DD-PBE0 on HSE06 geometries gives Mg on In's site next to Ti on In's site in bixbyite In2O3 (space group Ia-3) (charge +1, spin 1/2, on the In site with 6 O at a mean 2.18 Å and the In site with 6 O at a mean 2.19 Å, about C1 symmetry, nucleus: In with 6 O at 2.12 to 2.36 Å, 2.36 Å from the atom with the most spin) (remark: a lower, rearranged state exists) a ¹¹⁵In nuclear quadrupole coupling constant of 247 MHz and a spin-up minus spin-down electron count in the atom's Voronoi cell of -0.003 electrons.
HSE06 gives a substitutional Co impurity at the Ga site (Co_{Ga}) in GaInO4Zn (space group P2/m, No. 10) (Ga and Zn ordered in rows, charge -1, spin 3/2, about Cs symmetry, nucleus: In with 6 O at 2.15 to 2.22 Å, 3.6 Å from the atom with the most spin, mean of 2 alike) a ¹¹⁵In nuclear quadrupole coupling constant of 159 MHz, a quadrupole asymmetry parameter of 0.61, a spin-up minus spin-down electron count in the atom's Voronoi cell of 0.001 electrons, a PAW-sphere s spin population of the atom of 0.001 electrons and a spin-up minus spin-down p occupation in the atom's PAW sphere of 0.001 electrons.